clean (100)-oriented TiN surface, (ethylcyclopentadienyl)(pyrrolyl)ruthenium adsorbed on a full inhibitor layer of acetylacetone (enol) (bound by Hacac → C5H7O2* + ½ H2; 3.4 per nm²), less one molecule per cell,, 1.78 nm² supercell, gas pressure 10 Pa by transition-state theory on optB88-vdW//r²SCAN+rVV10 (remark: not checked against measurements; with estimated vibrations) → log10(equilibrium coverage) of the molecularly adsorbed species at 250 °C, as a fraction of sites and with reactions neglected -6.8
bare Ru(0001), HfCl4 adsorbed on a full inhibitor layer of octylphosphonic acid (bound by OctPO3H2 → PC8H18O3* + ½ H2; 5.7 per nm²), less one molecule per cell,, 1.57 nm² cell, gas at 10 Pa by transition-state theory on rev-vdW-DF2//r²SCAN+rVV10 (remark: not checked against measurements; the adsorbed precursor has a lower state, perhaps behind a barrier; the reference layer relaxed to a lower form; with estimated vibrations) → log10(equilibrium coverage) of the molecularly adsorbed species at 250 °C, as a fraction of sites and with reactions neglected -7.7
bare tungsten(110), methoxo(methyl)bis(methylcyclopentadienyl)hafnium adsorbed on a full inhibitor layer of aniline (bound by aniline → C6H6N* + ½ H2; 2.7 per nm²), less one molecule per cell,, 1.48 nm² supercell, gas pressure 10 Pa by transition-state theory on optB88-vdW//r²SCAN+rVV10 (remark: not checked against measurements; with estimated vibrations) → log10(equilibrium coverage) of the molecularly adsorbed species at 250 °C, as a fraction of sites and with reactions neglected -3.4
amorphous HfO2 with 6.7 OH per nm², HfI4 adsorbed on a full inhibitor layer of (dimethylamino)trimethylsilane (bound by SiMe3(NMe2) + H* → SiC3H9* + C2H7N; 2.5 per nm²), 1.19 nm² cell, gas at 10 Pa by transition-state theory on HSE06-D3(BJ)//r²SCAN+rVV10 (remark: not checked against measurements; one patch of a glass that a learned potential made; with estimated vibrations) → log10(equilibrium coverage) of the molecularly adsorbed species at 250 °C, as a fraction of sites and with reactions neglected -0.1
amorphous Al2O3 with 7.2 OH per nm², MoOF4 adsorbed on a full inhibitor layer of acetylacetone (enol) (bound by Hacac + OH* → C5H7O2* + H2O; 3.6 per nm²), less one molecule per cell,, 1.11 nm² cell, gas at 10 Pa by transition-state theory on optB88-vdW//r²SCAN+rVV10 (remark: not checked against measurements; one patch of a glass that a learned potential made; the slab has a lower form; with estimated vibrations) → log10(equilibrium coverage) of the molecularly adsorbed species at 400 °C, as a fraction of sites and with reactions neglected -4.8
bare copper(111), Co(CO)3(NO) adsorbed on a full inhibitor layer of aniline (bound by aniline → C6H6N* + ½ H2; 5.4 per nm²), 1.48 nm² supercell, gas pressure 10 Pa by transition-state theory on optB88-vdW//r²SCAN+rVV10 (remark: not checked against measurements; with estimated vibrations) → log10(equilibrium coverage) of the molecularly adsorbed species at 250 °C, as a fraction of sites and with reactions neglected -9.9
amorphous SiO$_2$ surface bearing 4.1 OH groups per nm², H2O adsorbed on a full inhibitor layer of octylphosphonic acid (bound by OctPO3H2 + OH* → PC8H18O3* + H2O; 4.1 per nm²), 1.45 nm² supercell, gas pressure 10 Pa by transition-state theory on r²SCAN+rVV10 (remark: this method missed its lab check on layers' densities and losses; one patch of a glass that a learned potential made; the reference surface relaxed to a lower form; the slab has a lower form) → log10(equilibrium coverage) of the molecularly adsorbed species at 250 °C, as a fraction of sites and with reactions neglected -4.5
silicon (100) surface, 2×1 dimer reconstruction, with one hydrogen atom on each dimer atom, H2O adsorbed on a full inhibitor layer of butylphosphonic acid (bound by BuPO3H2 + H* → PC4H10O3* + H2; 5.1 per nm²), 1.18 nm² supercell, gas pressure 10 Pa by transition-state theory on HSE06-D3(BJ)//r²SCAN+rVV10 (remark: r2SCAN+rVV10 missed its lab check on layers' densities and losses) → log10(equilibrium coverage) of the molecularly adsorbed species at 250 °C, as a fraction of sites and with reactions neglected -9.2